Compound & Case & Theory & Remark & Result \\
\hline
a-SiO$_{2}$ with an OH site density of 4.1 sites/nm² & reaction O-H* + MoO2Br2 → O-MoO2Br* + HBr at a full inhibitor layer of (dimethylamino)trimethylsilane (bound by SiMe3(NMe2) + H* → SiC3H9* + C2H7N; 2.8 per nm²), 1.45 nm² cell, gas at 10 Pa & transition-state theory on ωB97M-V//r2SCAN+rVV10 & not checked against measurements; one patch of a glass that a learned potential made; the slab has a lower form; with estimated vibrations & log10 of the net rate per site in s⁻¹, ignoring competing reactions (250 °C) -8.5; log10 of the net rate per site in s⁻¹, ignoring competing reactions (400 °C) -6.9; log10 of the net rate per site in s⁻¹, ignoring competing reactions (550 °C) -5.8 \\
clean (110) surface of tungsten & reaction MoOCl4 → MoOCl3* + Cl* at a full inhibitor layer of butanal (bound by butanal → C4H7O* + ½ H2; 4.0 per nm²), 1.48 nm² cell, gas at 10 Pa & transition-state theory on rev-vdW-DF2//r2SCAN+rVV10 & not checked against measurements; a product has no bond to the surface, and might desorb; from a constrained structure, not a true saddle; the adsorbed precursor is ionized, so this holds only at about one per cell; the inhibitors move aside, over an unknown barrier; the product can fall back, so it assumes a further step that takes 1 s; the top may be a constrained point on the way into the layer; with estimated vibrations & log10 of the net rate per site in s⁻¹, ignoring competing reactions (250 °C) -1.8; log10 of the net rate per site in s⁻¹, ignoring competing reactions (400 °C) -4.6; log10 of the net rate per site in s⁻¹, ignoring competing reactions (550 °C) -6.3 \\
a-Al$_{2}$O$_{3}$ with an OH site density of 7.2 sites/nm² & reaction Mo(cht)(CO)3 → Mo(cht)(CO)2* + CO (Mo(cht)(CO)3 = tricarbonyl(cycloheptatriene)molybdenum) at a full inhibitor layer of aniline (bound by aniline + OH* → C6H6N* + H2O; 4.5 per nm²), 1.11 nm² cell, gas at 10 Pa & transition-state theory on rev-vdW-DF2//r2SCAN+rVV10 & not checked against measurements; a structure isn't fully relaxed; from a constrained structure, not a true saddle; one patch of a glass that a learned potential made; other bonds change too; the final products' energy is unknown; the slab has a lower form; with estimated vibrations & log10 of the net rate per site in s⁻¹, ignoring competing reactions (150 °C) -103.0; log10 of the net rate per site in s⁻¹, ignoring competing reactions (250 °C) -83.8; log10 of the net rate per site in s⁻¹, ignoring competing reactions (350 °C) -70.7 \\
amorphous Si3N4 with 4.3 NH2 and 4.3 NH per nm² & reaction N-H* + HfCl4 → N-HfCl3* + HCl at a full inhibitor layer of hexafluoroacetylacetone (enol) (bound by Hhfac + NH2* → C5HO2F6* + NH3; 1.7 per nm²), less one molecule per cell,, 1.16 nm² cell, gas at 10 Pa & transition-state theory on r2SCAN+rVV10 & not checked against measurements; an unconfirmed saddle; its edge-sharing tetrahedra may be unusually reactive; one patch of a glass that a learned potential made; the slab has a lower form; with estimated vibrations & log10 of the net rate per site in s⁻¹, ignoring competing reactions (150 °C) -3.7; log10 of the net rate per site in s⁻¹, ignoring competing reactions (250 °C) -0.3; log10 of the net rate per site in s⁻¹, ignoring competing reactions (350 °C) 1.9 \\